As1 Cu1 N1 Sr2 [No. 11] was studied in r2SCAN, where its elastic stiffness C46 equals 0.3 GPa.
Within r2SCAN, F6 Mg1 Zn2 [No. 136] is found to have a m* of holes parallel to the (001) plane of 3.0 m₀ and a c-axis hole mass mh,c of 4.7 m₀.
Within r2SCAN+U, Ge1 Mn1 O6 Ti1 [No. 102] is found to have a modulus of elasticity in shear of 131 GPa, an elastic modulus (E) of 332 GPa, a Poisson's ratio σ of 0.27, a crystal density of 5.16 g/cc, a bulk modulus under hydrostatic loading of 238 GPa and a universal elastic anisotropy index of 1.4.
Ac2 Cl1 F5 [No. 71] was studied in r2SCAN, where its mean Bader effective charge QB of Ac equals 2.47 e, its mean Bader effective charge QB of Cl equals -0.81 e and its mean Bader effective charge QB of F equals -0.83 e.
Ni2 Sr1 Zn1 [No. 166] was studied in r2SCAN, where its ε2^inter(0.5 eV) equals 23, its ε2^inter(0.75 eV) equals 22, its ε2^inter(1 eV) equals 19, its ε2^inter(1.25 eV) equals 14, its ε2^inter(1.5 eV) equals 16 and its ε2^inter(2 eV) equals 13.
Within r2SCAN+rVV10, Bi2 Se4 Sr1 [No. 166] is found to have a mean Bader atomic volume of strontium of 19.0 Å3, a mean Bader atomic volume of bismuth of 24.6 Å3 and a mean Bader atomic volume of selenium of 34.6 Å3.
C₄H₄N₂O₁₀V₄Zn [No. 63] was studied in r2SCAN+rVV10, where its mean Bader effective charge QB of Zn equals 1.43 e, its mean Bader effective charge QB of V equals 2.22 e, its mean Bader effective charge QB of C equals 0.58 e, its mean Bader effective charge QB of O equals -1.05 e, its mean Bader effective charge QB of N equals -1.32 e and its mean Bader effective charge QB of H equals 0.12 e.
In1 N1 Zr2 [No. 166] was studied in r2SCAN, where its zz component of the Zr electric-field-gradient tensor in its principal axis system equals 2.55 ×10²¹ V/m², its EFG asymmetry parameter η at the Zr site equals 0.00, its Zr quadrupolar coupling constant CQ (absolute value) equals 10.9 MHz, its highest Zr NQR frequency equals 3.26 MHz, its zz component of the In electric-field-gradient tensor in its principal axis system equals -26.6 ×10²¹ V/m² and its EFG asymmetry parameter η at the In site equals 0.00.
Within r2SCAN, Cu2 F8 Hg1 [No. 124] is found to have a nearest-neighbour bond length d(Cu–F) of 1.76 Å and a nearest-neighbour bond length d(Hg–F) of 2.36 Å.
CuGa2O(SeO3)3 [Pmna] was studied in r2SCAN+U, where its zz component of the Cu electric-field-gradient tensor in its principal axis system equals 21.0 ×10²¹ V/m², its EFG asymmetry parameter η at the Cu site equals 0.26, its Cu quadrupolar coupling constant CQ (absolute value) equals 112 MHz and its highest Cu NQR frequency equals 56.6 MHz.
Within r2SCAN, Mg5 Pt1 [No. 189] is found to have a R(450 nm) of 71 %, a R(550 nm) of 73 %, a R(633 nm) of 67 % and a R(650 nm) of 67 %.
Within r2SCAN+rVV10, Au3SnSb [P21/m] is found to have an ε2^inter(3 eV) of 14 and an ε2^inter(5 eV) of 5.8.
Within r2SCAN, Al1 Pt2 Sr1 Zn1 [No. 119] is found to have a Fermi-level density of states g(EF) in the presence of SOC of 0.38 per eV per atom.
Br6 Ce1 Cs1 Li2 [No. 148] was studied in r2SCAN+U, where its μ0M equals 0.031 T.
Within r2SCAN, Chevrel-phase SrMo₆Se₈ is found to have a Mo quadrupolar coupling constant CQ (absolute value) of 1.66 MHz and a highest Mo NQR frequency of 0.487 MHz.
Within r2SCAN+U+rVV10, Cl7 Te1 Ti3 [No. 156] is found to have an electron DOS effective mass of 5.9 m₀, a NC (300 K) of 3.6e+20 per cm³, an energy separation to the next conduction band of the same spin of 0.00 eV, an energy offset to the CBM of the other spin channel of 0.50 eV, an effective mass of holes of 4.0 m₀ and a valence-band density-of-states effective mass of 3.4 m₀.
Within r2SCAN, Ag1 Cu1 Sc1 Y1 [No. 99] is found to have an Ag 4d PDOS per atom integrated over occupied states of 9.7 and a silver 4d band centre (filled states only, Fermi level at zero) of -5.34 eV.
C₄H₁₃GaN₂ [No. 2] was studied in r2SCAN+rVV10, where its Ga 4p PDOS per atom integrated over occupied states equals 1.2, its band center ε_4p − E_VBM of occupied Ga states equals -3.34 eV, its C 2p PDOS per atom integrated over occupied states equals 3.4 and its band center ε_2p − E_VBM of occupied C states equals -4.39 eV.
C₁₄H₂₀ClN [No. 4] was studied in r2SCAN + SOC, where its r²SCAN energy gap with spin-orbit interaction equals 4.37 eV.
Al3 Hf3 Ni1 Rh2 [No. 189] was studied in r2SCAN, where its ε2^inter(3 eV) equals 17 and its ε2^inter(5 eV) equals 10.
Cu2 V1 [No. 191] was studied in r2SCAN, where its real part of the dielectric function at 633 nm equals 1.6 and its imaginary part of the relative permittivity at 633 nm equals 42.
Rh1 Sc8 [No. 139] was studied in r2SCAN, where its ε2^inter(0.5 eV) equals 63, its ε2^inter(0.75 eV) equals 42, its ε2^inter(1 eV) equals 33, its ε2^inter(1.25 eV) equals 28, its ε2^inter(1.5 eV) equals 22 and its ε2^inter(2 eV) equals 13.
Within r2SCAN, Y4Al4O11 [P1] is found to have a K/μ of 1.64, a longitudinal wave velocity of 8.03 km/s, a sound velocity vT (shear mode) of 4.66 km/s, an average sound velocity of 5.17 km/s, a θ_Debye of 699 K and a κL,min of 2.0 W m-1 K-1.
C2 Co1 Np1 [No. 38] was studied in r2SCAN, where its zz component of the Co electric-field-gradient tensor in its principal axis system equals 6.36 ×10²¹ V/m², its EFG asymmetry parameter η at the Co site equals 0.47, its Co quadrupolar coupling constant CQ (absolute value) equals 64.6 MHz, its highest Co NQR frequency equals 13.5 MHz, its zz component of the C electric-field-gradient tensor in its principal axis system equals -2.22 ×10²¹ V/m² and its EFG asymmetry parameter η at the C site equals 0.92.